Calculated properties

When Co3CuAg4 [No. 123] is calculated with WC, the calculated energy band gap is 0.0 eV. We ran GW (G₀W₀@HSE06) on Mo2SSe2Te [P3m1] and found that its calculated energy band gap is 1.1 eV. When HfZr2PtSe8 [No. 10] is calculated with SCAN+rVV10, the calculated energy band gap is 0.7 eV. We ran DFT (PBEsol) on Cu2NiMoO6 [No. 146] and found that its calculated energy band gap is 0.0 eV. We ran revTPSS on LuTaO4 [No. 36] and found that its calculated energy band gap is 3.6 eV. We ran DFT (PBEsol) on LaTa2Ge2 [I4/mmm] and found that its calculated energy band gap is 0.0 eV. We ran hybrid DFT (HSE06) on Sc5Ag4Si [No. 123] and found that its calculated energy band gap is 0.0 eV. When Si2H2Cl4 [P21/c] is calculated with HSE06+D3, the calculated energy band gap is 5.9 eV. When TaRh3Co3Al [No. 38] is calculated with AM05, the calculated energy band gap is 0.0 eV. We ran DFT-LDA on Ba2Bi2O7 [No. 12] and found that its calculated energy band gap is 0.9 eV. When TaSn2 [P6222] is calculated with SOGGA, the calculated energy band gap is 0.0 eV. In the lab, unstrained CdS (P63mc) shows a band gap of 2.4 eV (295 K). We ran revM11 on NaCl-type CdS (+1.2% equibiaxial strain in (111)) and found that its calculated energy band gap is 5.7 eV.